Calculated properties

Q: What does SevenNet-l3i5+D3(BJ) (machine-learned potential) give for trigonal CsRbSnF6 in P-3m1 (0% unlike-species pairs, P-3m1 ordering)?
A: The energy relative to the P3m1 ordering is -2.284 meV atom⁻¹.

Task: estimate the RPBE result for trigonal TaNbC2 in P-3m1 (remark: doubtful: it includes the strain energy of another functional's geometry).
Answer: energy relative to the P3m1 ordering 2.126 meV atom⁻¹

Q: What does GGA-PBEsol give for trigonal Ge2InSbTe5 in P-3m1 (33% unlike-species pairs, P-3m1 ordering) (remark: doubtful: it includes the strain energy of another functional's geometry)?
A: The energy relative to the P3m1 ordering is 1.647 meV atom⁻¹.

Task: estimate the r²SCAN0 result for Cd2Zn2Se2TeS in P3 (remark: doubtful: it includes the strain energy of another functional's geometry).
Answer: energy relative to the P3m1 ordering -20.07 meV atom⁻¹

Task: estimate the DFT-LDA result for trigonal Zr2SSe3 in P-3m1 (25% unlike-species pairs, P-3m1 ordering) (remark: doubtful: it includes the strain energy of another functional's geometry).
Answer: energy relative to the P3m1 ordering 0.103 meV atom⁻¹

Q: What does GGA-PBE give for rhombohedral MgNiO2 in R-3m (remark: doubtful)?
A: The energy relative to the P3m1 ordering is -15.34 meV atom⁻¹.

Q: What does GGA-PBE give for TaWMoP3 in P-6m2 (P-6m2 order with 14% unlike pairs) (remark: doubtful: it includes the strain energy of another functional's geometry)?
A: The energy relative to the P3m1 ordering is -0.984 meV atom⁻¹.

Q: What does PBE+D3(BJ) give for trigonal MoSSe in P-3m1?
A: The energy relative to the P3m1 ordering is 2.851 meV atom⁻¹.

Q: What does LDA (VWN) give for W2SSe3 in P-3m1 (P-3m1 order with 20% unlike pairs) (remark: doubtful: it includes the strain energy of another functional's geometry)?
A: The energy relative to the P3m1 ordering is 0.931 meV atom⁻¹.

Task: estimate the Stillinger-Weber (force field) result for orthorhombic Zn2SeTe in Pmn2_1.
Answer: energy relative to the P3m1 ordering -5.728 meV atom⁻¹

Q: What does PBE+D3(BJ) give for trigonal Sn2SSe3 in P-3m1 (25% unlike-species pairs, P-3m1 ordering)?
A: The energy relative to the P3m1 ordering is 0.231 meV atom⁻¹.

Q: What does LDA (VWN) give for ZrNbN2 in P-3m1 (remark: doubtful: it includes the strain energy of another functional's geometry)?
A: The energy relative to the P3m1 ordering is 6.049 meV atom⁻¹.

Task: estimate the GFN1-xTB (tight binding) result for hexagonal WSSe in P-6m2 (35% unlike-species pairs, P-6m2 ordering).
Answer: energy relative to the P3m1 ordering -0.602 meV atom⁻¹

Task: estimate the PW91 result for hexagonal TiNbVN3 in P-6m2 (0% unlike-species pairs, P-6m2 ordering) (remark: doubtful: it includes the strain energy of another functional's geometry).
Answer: energy relative to the P3m1 ordering 7.072 meV atom⁻¹

Task: estimate the optB88-vdW result for trigonal YScInN3 in P-3m1 (0% unlike-species pairs, P-3m1 ordering) (remark: doubtful: it includes the strain energy of another functional's geometry).
Answer: energy relative to the P3m1 ordering -6.853 meV atom⁻¹

Q: What does MACE-MPA-0 (machine-learned potential) give for trigonal Al4SeS3 in P-3m1 (0% unlike-species pairs, P-3m1 ordering) (remark: doubtful: it includes the strain energy of another functional's geometry)?
A: The energy relative to the P3m1 ordering is -2.545 meV atom⁻¹.

Q: What does r²SCAN give for trigonal CsRbZrF6 in P-3m1 (100% unlike-species pairs, P-3m1 ordering) (remark: doubtful: it includes the strain energy of another functional's geometry)?
A: The energy relative to the P3m1 ordering is -0.040 meV atom⁻¹.

Q: What does PET-MAD-S 1.6 (machine-learned potential) give for HfTiVN3 in P-3m1 (P-3m1 order with 0% unlike pairs)?
A: The energy relative to the P3m1 ordering is 13.92 meV atom⁻¹.

Q: What does SCAN give for trigonal RuCoNiAl6 in P-3m1 (33% unlike-species pairs, P-3m1 ordering) (remark: doubtful: it includes the strain energy of another functional's geometry)?
A: The energy relative to the P3m1 ordering is -0.368 meV atom⁻¹.

Task: estimate the GGA-PBEsol result for hexagonal TaNbVN3 in P-6m2 (14% unlike-species pairs, P-6m2 ordering) (remark: doubtful: it includes the strain energy of another functional's geometry).
Answer: energy relative to the P3m1 ordering -0.180 meV atom⁻¹

Task: estimate the MACE-MPA-0+D3(BJ) (machine-learned potential) result for trigonal Sn5S8Se2 in P-3m1 (10% unlike-species pairs, P-3m1 ordering).
Answer: energy relative to the P3m1 ordering -3.388 meV atom⁻¹

Task: estimate the PBE0 result for trigonal YInAlN3 in P-3m1 (33% unlike-species pairs, P-3m1 ordering) (remark: doubtful: it includes the strain energy of another functional's geometry).
Answer: energy relative to the P3m1 ordering 1.757 meV atom⁻¹

Task: estimate the PET-OMat-S+D3(BJ) (machine-learned potential) result for trigonal Sn3S2Se4 in P-3m1 (33% unlike-species pairs, P-3m1 ordering).
Answer: energy relative to the P3m1 ordering 0.281 meV atom⁻¹

Task: estimate the PBE+D3(BJ) result for trigonal Hf5S2Se8 in P-3m1 (20% unlike-species pairs, P-3m1 ordering).
Answer: energy relative to the P3m1 ordering 0.073 meV atom⁻¹

Task: estimate the LAK result for trigonal ZrNb3C2N2 in P-3m1 (25% unlike-species pairs, P-3m1 ordering) (remark: doubtful: it includes the strain energy of another functional's geometry).
Answer: energy relative to the P3m1 ordering -0.546 meV atom⁻¹

Q: What does MACE-MPA-0 (machine-learned potential) give for trigonal HfTiTaN3 in P-3m1 (0% unlike-species pairs, P-3m1 ordering)?
A: The energy relative to the P3m1 ordering is 6.050 meV atom⁻¹.

Task: estimate the GGA-PBE result for trigonal Pt3Se4Te2 in P-3m1 (33% unlike-species pairs, P-3m1 ordering) (remark: doubtful: it includes the strain energy of another functional's geometry).
Answer: energy relative to the P3m1 ordering 7.803 meV atom⁻¹

Task: estimate the HSE result for orthorhombic InGaP2 in Pmn2_1 (50% unlike-species pairs, Pm ordering) (remark: doubtful: it includes the strain energy of another functional's geometry).
Answer: energy relative to the P3m1 ordering -13.22 meV atom⁻¹

Task: estimate the PBE+D3(BJ) result for hexagonal W2S3Se in P-6m2 (15% unlike-species pairs, P-6m2 ordering).
Answer: energy relative to the P3m1 ordering 2.023 meV atom⁻¹

Task: estimate the r²SCAN result for rhombohedral ScInN2 in R-3m.
Answer: energy relative to the P3m1 ordering 9.276 meV atom⁻¹

Task: estimate the HSE result for trigonal WTeMoO9 in P-3m1 (0% unlike-species pairs, P-3m1 ordering) (remark: doubtful: it includes the strain energy of another functional's geometry).
Answer: energy relative to the P3m1 ordering -0.641 meV atom⁻¹

Q: What does PBE+D4 give for Ga4Te3Se in P-6m2 (remark: doubtful: it includes the strain energy of another functional's geometry)?
A: The energy relative to the P3m1 ordering is -0.114 meV atom⁻¹.